Formula & Space group & Case & Functional & Remark & Result \\
\hline
amorphous Ga-Zn oxide (Ga:Zn = 2:1) & - & Ga atom (bonded to 5 O; to 4 O without the defect; 2.55 Å from the defect) at interstitial H (charge +1; as a hydroxyl; nearest metals Zn at 2.4 Å, Zn at 2.5 Å, Ga at 2.6 Å, Zn at 2.7 Å and Ga at 3.0 Å) & LAK on r²SCAN geometries & such values missed their lab check; a learned potential made the glass; includes a lasting rearrangement of the glass & C_Q(⁷¹Ga) -16.0 MHz \\
amorphous Sc$_{2}$O$_{3}$ with one added Ru atom & - & Fermi level in the centre of the gap & r²SCAN+rVV10 on r²SCAN geometries & not checked against measurements; a learned potential made the glass & energetically favoured charge state 2 e \\
regular O atom near the interface of Al2O3 on cation-terminated In0.5Ga0.5As(001) & - & 1.0 Å into the amorphous Al2O3 from interface 1, the upper cation-terminated (001) face of In0.5Ga0.5As against Al2O3, total charge +1, reaction: H in a bond of the channel → H on the interface's O & r²SCAN + transition-state theory with a kT/h prefactor & one path at one site in one model; not checked against measurements & log10 k$_{f}$ (k$_{f}$ in s⁻¹, ZPE-corrected) at 125 °C 9.9; log10 k$_{f}$ (k$_{f}$ in s⁻¹, ZPE-corrected) at 400 °C 11.4; log10(k$_{reverse}$ [s⁻¹]) at 125 °C, incl. ZPE -1.5; log10(k$_{reverse}$ [s⁻¹]) at 400 °C, incl. ZPE 4.6 \\
amorphous SiOCN with 11% H (modelled as Si40O40N18C10H14) & - & reaction Si-N + HBr → Si-Br + H-N of one molecule with one Si-N bond, at one 1.74 Å bond picked as typical, with the attacked Si bonded to 3 O and 1 N, and the leaving N to 1 H and 2 Si at angles of 107° and 139° to the bond & r²SCAN on r²SCAN+rVV10 geometries & barely checked against measurements; the glass is a bond-switching model; probably about 0.2 eV too low, to judge by coupled cluster on molecules; the attacked bond doesn't fully break & energy of the transition state with respect to the separated reactants (free molecule and glass) 2.13 eV; reaction barrier measured from the molecule's most stable state beside the bond 2.28 eV \\
hexagonal La2O3 & P-3m1 & Ge on La's site next to N on O's site, charge +3, spin 1/2, on the O site with 4 La at a mean 2.39 Å, about C1 symmetry, nucleus: La with 6 O at 2.29 to 2.76 Å and 1 N at 2.71 Å, 2.71 Å from the atom with the most spin & DFT-HSE06 & the isotropic part lacks core polarization & ¹³⁹La Fermi contact hyperfine coupling -5.56 MHz; axial component T of the ¹³⁹La A-tensor (A∥ = a$_{iso}$ + 2T) 4.02 MHz \\
SiH$_{2}$I$_{2}$* → SiH$_{2}$I* + I* elementary reaction on Si-terminated IrSi ((011) facet, axes b < a < c) with an Cl precoverage of 8.9 per nm² & - & in-plane cell area 1.57 nm² & r²SCAN+rVV10//rev-vdW-DF2 & the same calculation in rev-vdW-DF2 missed its lab check on clean surfaces' barriers; any barrier to entering the layer is left out; DFT didn't follow the whole path & E$_{TS}$ relative to the gas-phase reactant 0.14 eV \\
reaction TiCpCl3* → TiCpCl2* + Cl* on Al-terminated γ-TiAl(110) precovered with 17.5 Al per nm² & - & in-plane cell area 1.37 nm² & r²SCAN+rVV10//rev-vdW-DF2 & the same calculation in rev-vdW-DF2 missed its lab check on clean surfaces' barriers; the energy of spin polarization is rev-vdW-DF2's; the slab's lower magnetic state isn't used & E$_{TS}$ relative to the gas-phase reactant -1.23 eV \\
the reaction Ru(CH2CHCHCH2)(PhEt)* → Ru(cyclo[C(CH2CH2)CHCHCHCHCH])(CH2CHCHCH2)* + H* on Ru(10-15) precovered with 1.2 PhEt per nm² & - & 1.69 nm² cell, PhEt: ethylbenzene & rev-vdW-DF2 & the barrier may be too high, as the path starts above the reactants' lowest state & TS C···H distance (bond cleavage) 1.55 Å; magnitude of the TS imaginary frequency with the slab atoms held fixed 1048 cm⁻¹; Bader charge on the adsorbate in the transition state (net) -1.00 e; ZPE difference between transition state and initial state -0.12 eV \\